Calculated properties

Crystal, System, Method, Shortest bond from adsorbate Te to surface Cu [Å], Largest change in Te-C bond length on adsorption [Å], Largest change in C-C bond length on adsorption [Å]
Te(iPr)2 adsorbed on bare Cu(111), "molecular adsorbate, areal density 0.67 nm⁻²", r2SCAN+rVV10, 2.55, 0.059, -0.011